r²SCAN run on CaHf2Zr3N6 (C2/m) finished: formation energy per atom = -1.87 eV per atom
r2SCAN+U run on InRhPuO6 (P-31c) finished: formation energy per atom = -1.94 eV per atom